tetragonal CaMoO₄(001)/cubic Lu₂O₃(100) junction; r2SCAN+rVV10; work of separation 1.44 J/m²; shortest distance across 2.12 Å; interface dipole -0.0785 eV
orthorhombic ScAlN₂(110) [wurtzite (10-10)] with a cubic CaS(100) overlayer; r2SCAN+rVV10 with HSE06 band edges; valence offset (film less substrate) -0.0712 eV; conduction offset (film less substrate) -0.886 eV
Fm-3m Ir(111) on Cmc21 Zn2PN3(100); r2SCAN+rVV10; shortest distance across 2.20 Å; interface dipole 1.38 eV
orthorhombic Cr₃C(010)/cubic Ge(111) junction; r2SCAN+rVV10 (remark: this method failed a lab check: work of separation); work of separation 4.01 J/m²
P63/mmc Ru(0001) on C2/c CaGa4O7(100); r2SCAN+rVV10 (remark: this method failed a lab check: work of separation); work of separation 2.16 J/m²
hexagonal Hf(101̄0)/hexagonal AlN(101̄0) junction; r2SCAN+rVV10 (remark: this method failed a lab check: work of separation); work of separation 4.06 J/m²
Si₁₋ₓGeₓ (x = 0.96875)/Si₁₋ₓGeₓ (x = 0.75) heterojunction, (001) orientation, at the in-plane lattice constant of Si; HSE06 + SOC; electron barrier from the first layer into the second -0.100 eV; hole barrier from the first layer into the second 0.226 eV; calculated first layer's gap 0.483 eV; calculated second layer's gap 0.608 eV
In₀.₃₁₂₅Ga₀.₆₈₇₅As₀.₅₆₂₅Sb₀.₄₃₇₅/AlAs heterojunction, (001) orientation, at the in-plane lattice constant of In₀.₂₅Al₀.₇₅As; HSE06 + SOC; electron barrier from the first layer into the second 0.209 eV; hole barrier from the first layer into the second 1.15 eV; calculated first layer's gap 0.466 eV; calculated second layer's gap 1.82 eV
Cu contact on Ge(001); r2SCAN with HSE06 band edges; electron barrier 0.563 eV; hole barrier 0.0892 eV [lab value: Cu on Ge: Schottky barrier for electrons 0.52 eV (300 K, n-type)]
Si₁₋ₓGeₓ (x = 0.9375)/Si₁₋ₓGeₓ (x = 0.71875) heterojunction, (001) orientation, at the in-plane lattice constant of Si₀.₃₇₅Ge₀.₆₂₅; HSE06 + SOC; electron barrier from the first layer into the second -0.0693 eV; hole barrier from the first layer into the second 0.228 eV; calculated first layer's gap 0.769 eV; calculated second layer's gap 0.928 eV
I41/a BaWO4(101) on P63mc CdSe(10-10); r2SCAN+rVV10; work of separation 0.457 J/m²; shortest distance across 2.29 Å; interface dipole -1.55 eV
Fm-3m LiCl(100) on P63mc CdSe(10-10), fit 2; r2SCAN+rVV10 with HSE06 band edges; valence offset (film less substrate) -2.30 eV; conduction offset (film less substrate) 4.14 eV
Im-3m W(100) on R-3m LaCuO2(01-12); r2SCAN+rVV10 with HSE06 band edges (remark: this method failed a lab check: a barrier's change between two metals on one substrate); electron barrier 1.50 eV; hole barrier 2.32 eV
WSSe/ZrSe₂ heterobilayer; r2SCAN+rVV10 with HSE06 band edges (remark: this method failed a lab check: barrier for holes); hole barrier from the lower sheet into the upper -0.709 eV
cubic HfW₂(100)/tetragonal ZnSiAs₂(100) junction; r2SCAN+rVV10 (remark: this method failed a lab check: work of separation); work of separation 3.76 J/m²
P-3m1 SnS2(0001) on C2/c SrSiO3(10-1); r2SCAN+rVV10; work of separation 0.263 J/m²; shortest distance across 2.75 Å; interface dipole 0.139 eV